Computed values

a-InGaZnO<sub>4</sub>, O atom (bonded to 3 In and 1 Zn at 2.02 to 2.27 Å), pristine, quenched model 2 | HSE06 on r²SCAN geometries (remark: such values missed their lab check; a learned potential made the glass) | ¹⁷O quadrupole coupling constant (C_Q): 0.57 MHz